| Crystal | Case | Functional | Remark | Core-level Hf 4f7/2 binding energy (from the vacuum level of the adsorbate-free surface, calibrated to one measured line) [eV] |
|---|---|---|---|---|
| pristine (001) facet of m-HfO2 | surface Hf atom (bonded to 5 O, and to O and C of the adsorbate; 0.8 Å below the adsorbate-free surface's top heavy atom) beside intact adsorbed CO2, surface coverage 0.95 nm⁻² | PBEsol ΔSCF on r2SCAN+rVV10 geometries | its lab check passed, but had no case like this; the surface is metastable, as it has a lower form; its calibration, in a metal, may not carry over; less sure for a transition metal in a compound | 22.11 |